{"compound": "IrRuCu2Al4", "space_group": "P3m1", "method": "PBEsol", "remark": "without LO-TO splitting", "highest zone-center phonon frequency [cm-1]": 387}
{"compound": "LiCaRuGa3", "space_group": "R3m", "system": "(0001) plane strained biaxially by +1.5%", "method": "r2SCAN", "remark": "without LO-TO splitting", "highest zone-center phonon frequency [cm-1]": 355}
{"compound": "Cs2Cd2F4BrCl", "space_group": "I4mm", "system": "at the lattice parameters of Rb2Cd2F4BrCl", "method": "r2SCAN+D4", "remark": "without LO-TO splitting", "highest zone-center phonon frequency [cm-1]": 455}
{"compound": "NbTe2Cl2", "space_group": "C2/m", "method": "rVV10", "remark": "without LO-TO splitting", "highest zone-center phonon frequency [cm-1]": 260}
{"compound": "HfAs2O6F2", "space_group": "P-3m1", "method": "HSE06+D3", "remark": "without LO-TO splitting", "highest zone-center phonon frequency [cm-1]": 1061}
{"compound": "AuAlSSe", "space_group": "I212121", "method": "SG4", "remark": "without LO-TO splitting", "highest zone-center phonon frequency [cm-1]": 414}
{"compound": "NaBaAgVSe4", "space_group": "I-4", "method": "PBEsol", "remark": "without LO-TO splitting", "highest zone-center phonon frequency [cm-1]": 324}
{"compound": "GeSiCSn", "space_group": "P-4m2", "method": "PBEsol", "remark": "without LO-TO splitting", "highest zone-center phonon frequency [cm-1]": 538}
{"compound": "ScZn5", "space_group": "F-43m", "method": "r2SCAN", "remark": "without LO-TO splitting", "highest zone-center phonon frequency [cm-1]": 289}
{"compound": "HfTiW6", "space_group": "Cmmm", "method": "PBEsol", "remark": "without LO-TO splitting", "highest zone-center phonon frequency [cm-1]": 293}
{"compound": "Mg2AsH", "space_group": "R-3m", "method": "PET-MAD-S 1.6+D3(BJ) (machine-learned potential)", "remark": "without LO-TO splitting", "highest zone-center phonon frequency [cm-1]": 1825}
{"compound": "KNa4CuO2Se", "space_group": "P4/mmm", "system": "uniaxial strain ε = +1.5% along [001]", "method": "N12", "remark": "without LO-TO splitting", "highest zone-center phonon frequency [cm-1]": 627}